{"formula": "MgZnO₂ (magnesium zinc oxide)", "sg": "P4/mmm", "case": "5 GPa", "xc": "r2SCAN", "volumetric strain [%]": -2.613}
{"formula": "Ga₃Al₂N₅ (gallium aluminum nitride)", "sg": "I4̄m2", "case": "2 GPa", "xc": "r2SCAN", "volumetric strain [%]": -0.960}
{"formula": "CrFe₂Pd₂ intermetallic", "sg": "I4/mmm", "case": "1.5 GPa", "xc": "r2SCAN", "remark": "doubtful", "volumetric strain [%]": -1.036}
{"formula": "zircon-type lutetium(III) phosphate", "case": "8 GPa", "xc": "r2SCAN", "volumetric strain [%]": -4.361}